Computed values

Ir(111), with a quarter layer of O in fcc hollows (2×2), Ru atom (in C10H9Ru; bonded to 10 C) of the adsorbed product of the step RuCp2 → C10H9Ru* + H* (RuCp2 dissociates at a C-H bond of a ring), coverage 0.98 per nm² by r2SCAN on r2SCAN+rVV10 geometries (remark: the product may have lower forms) -> Bader charge of Ru (ground state) 0.59 e, Bader charge of Ru (with the core hole, counting its charge) 0.34 e, adsorbate's gain of Bader electrons with the core hole (which overstates the charge transfer) 0.66